Simulation summary

harmonic transition-state theory on r2SCAN+rVV10//rev-vdW-DF2 predicts that the surface reaction RuCl2(CO)3(ads) + Al(ads) → RuCl(CO)3(ads) + AlCl(ads) on Ru(0001) (remark: the same calculation in rev-vdW-DF2 missed its lab check on barriers) has a log10 k_fwd (s⁻¹ per site, unit coverages) at 200 °C of 9.2, a log10 k_fwd (s⁻¹ per site, unit coverages) at 300 °C of 9.9, a log10 k_fwd (s⁻¹ per site, unit coverages) at 400 °C of 10.3 and a log10 of the site-normalized backward rate constant in s⁻¹ at unit coverages, 300 °C of 0.7.
harmonic transition-state theory on rev-vdW-DF2 predicts that the reaction MoOCl2* → MoOCl* + Cl* on Mo(321) (remark: this method missed its lab check on barriers; no saddle, as the path falls straight to the products) has a log10(k_1/s⁻¹), forward step, T = 200 °C of 13.0, a log10(k_1/s⁻¹), forward step, T = 300 °C of 13.0, a log10(k_1/s⁻¹), forward step, T = 400 °C of 12.9 and a log10 of the site-normalized backward rate constant in s⁻¹ at unit coverages, 300 °C of 6.9.